First-principles data

[r2SCAN+D3(BJ)-ATM] CrSi2-type NbGe₂, V_Ge⁰ center, 27-atom host supercell, Ge-rich regime: ΔE_f = 1.74 eV
[MACE-MPA-0 (machine-learned potential)] W₃VS₄Se₄ (space group Cm, No. 8), v_W⁰ center (site 1 of 3), pure-element reservoirs, 24-atom supercell (remark: doubtful: it includes the strain energy of another functional's geometry): ΔE_f = 3.72 eV
[WC] Ca₄RhAu₃ (space group R-3m, No. 166), V_Au⁰ center (8-fold site), pure-element reservoirs, 32-atom supercell (remark: doubtful: it includes the strain energy of another functional's geometry): ΔE_f = 1.31 eV
[DFT (LDA)] Mg₃CdZn₂Se₆ (space group Cm, No. 8), V_Se⁰ center (site 6 of 6), pure-element reservoirs, 36-atom supercell (remark: doubtful: it includes the strain energy of another functional's geometry): ΔE_f = 4.00 eV
[r2SCAN+SOC] Ca2PdIn (space group P4/mmm), neutral Ca vacancy, 32-atom cell, from the pure elements (remark: doubtful): ΔE_f = 1.15 eV
[DFT-PBEsol] Ge₄Si (space group I4₁/amd, No. 141), V_Ge⁰ center (next to 4 Ge), 50-atom host supercell, Si-rich regime (remark: doubtful): ΔE_f = 2.52 eV
[DFT-r2SCAN] GdTlS₂ (space group R-3m, No. 166), Tlᵢ⁰ center, pure-element reservoirs, 28-atom supercell: ΔE_f = 2.38 eV
[DFT-r2SCAN] Sc₇P₃ (space group P6₃mc, No. 186), V_P⁰ center, 40-atom host supercell, Sc-rich regime: ΔE_f = 0.71 eV
[SCAN+rVV10] LuAl₃C₃ (space group P6₃/mmc, No. 194), V_Al⁰ center (3-fold site), pure-element reservoirs, 56-atom supercell (remark: doubtful: it includes the strain energy of another functional's geometry): ΔE_f = 5.41 eV
[r2SCAN+rVV10] Sr₂Rh₂GeSi (space group P4mm, No. 99), V_Sr⁰ center (next to 4 Rh and 4 Si), pure-element reservoirs, 24-atom supercell: ΔE_f = 2.76 eV
[DFT (LDA)] YScCSe (space group P63mc), neutral Se vacancy, 32-atom cell, from the pure elements (remark: doubtful: it includes the strain energy of another functional's geometry): ΔE_f = 4.01 eV
[DFT-PBEsol] PdNiIn₂ (space group Fm-3m, No. 225), V_Ni⁰ center, pure-element reservoirs, 32-atom supercell: ΔE_f = -0.03 eV
[DFT-r2SCAN] Hf₂Se₃Te (space group P3m1, No. 156), V_Hf⁰ center (site 3 of 4), pure-element reservoirs, 36-atom supercell (remark: doubtful: it includes the strain energy of another functional's geometry): ΔE_f = 4.76 eV
[DFT-r2SCAN] Sc₇NiBr₁₂ (space group R-3, No. 148), V_Br⁰ center (site 2 of 2), pure-element reservoirs, 40-atom supercell: ΔE_f = 3.93 eV
[r2SCAN+rVV10] TiWCo3Al3 (space group P-4m2), neutral W-on-Co antisite (next to 4 Al, 4 Co and 4 W), 32-atom cell, from the pure elements (remark: doubtful: it includes the strain energy of another functional's geometry): ΔE_f = 0.31 eV
[MACE-MPA-0 (machine-learned potential)] Nb₅Si₂P (space group Fmmm, No. 69), V_Nb⁰ center (4-fold site), pure-element reservoirs, 32-atom supercell: ΔE_f = 2.01 eV
[PET-OMat-S (machine-learned potential)] BaCo₂Ga₃ (space group Cmcm, No. 63), V_Ga⁰ center (7-fold site), pure-element reservoirs, 24-atom supercell: ΔE_f = 2.28 eV
[rVV10] TiZr₂TaSe₈ (space group C2/m, No. 12), V_Se⁰ center (site 3 of 4), pure-element reservoirs, 24-atom supercell: ΔE_f = 2.62 eV
[OFR2] Mg₅PtZn₄ (space group P4/mmm, No. 123), V_Zn⁰ center (8-fold site), pure-element reservoirs, 40-atom supercell (remark: doubtful: it includes the strain energy of another functional's geometry): ΔE_f = 0.37 eV
[DFT (LDA)] In₂Al₂PAs₃ (space group Amm2, No. 38), Al_P⁰ center, pure-element reservoirs, 32-atom supercell (remark: doubtful: it includes the strain energy of another functional's geometry): ΔE_f = 2.72 eV
[DFT-PBEsol] Ti₂TaNbCo₁₂ (space group P4/mmm, No. 123), V_Co⁰ center (next to 8 Co, 2 Ta and 2 Ti), pure-element reservoirs, 32-atom supercell (remark: doubtful: the cells may be in different spin or electronic states, so their differences needn't come from the stated change): ΔE_f = 2.29 eV
[r2SCAN-L] Bi₃PS₃ (space group P2₁/m, No. 11), V_P⁰ center, pure-element reservoirs, 28-atom supercell (remark: doubtful: it includes the strain energy of another functional's geometry): ΔE_f = 1.34 eV
[PET-OMAD-S (machine-learned potential)] V3Mo (space group Fm-3m), neutral Mo vacancy, 32-atom cell, V-rich: ΔE_f = 3.04 eV
[PET-MAD-S 1.6+D3(BJ) (machine-learned potential)] Sn₃S₄Se₂, Se_Sn⁰ center (next to 5 S and 1 Se) in a sheet, pure-element reservoirs, 27-atom supercell: ΔE_f = 2.54 eV
[DFT-PBEsol] Zr₆InAl (space group Pm-3, No. 200), V_In⁰ center, pure-element reservoirs, 32-atom supercell: ΔE_f = 3.59 eV
[r2SCAN+D3(BJ)] SrMg₂Ti₂O₇ (space group Imm2, No. 44), V_Ti⁰ center, pure-element reservoirs, 24-atom supercell: ΔE_f = 15.97 eV
[DFT-PBEsol] Ti₅In₂Sb (space group I4/mmm, No. 139), Sbᵢ⁰ center, pure-element reservoirs, 32-atom supercell: ΔE_f = 3.63 eV
[DFT-PBEsol] Ti4CuAl5 (space group P3m1), neutral Al vacancy (site 4 of 5), 40-atom cell, from the pure elements: ΔE_f = 2.24 eV
[DFT-HSE06] HfCoSi (space group Pnma, No. 62), Coᵢ⁰ center, pure-element reservoirs, 24-atom supercell (remark: doubtful: it includes the strain energy of another functional's geometry): ΔE_f = 2.68 eV
[rev-vdW-DF2] TaSn₃Se₈ (space group P-3m1, No. 164), Se_Sn⁰ center (site 2 of 2), pure-element reservoirs, 36-atom supercell: ΔE_f = 1.35 eV
[mBEEF] MgHfAl₂ (space group P4/mmm, No. 123), Mg_Hf⁰ center, pure-element reservoirs, 32-atom supercell (remark: doubtful: it includes the strain energy of another functional's geometry): ΔE_f = 1.34 eV
[BLYP] In₂GaN₃ (space group C222₁, No. 20), V_Ga⁰ center, pure-element reservoirs, 24-atom supercell (remark: doubtful: it includes the strain energy of another functional's geometry): ΔE_f = 6.91 eV